First-principles data

formula, space group, method, lowest zone-centre optic mode frequency (negative when imaginary) [cm^-1]
TiNi₂, Fd-3m, HSE06, -78.27